CoMn2Cr2O8 (Imm2) | r2SCAN | magnetic moment per atom: 0.69 μB/atom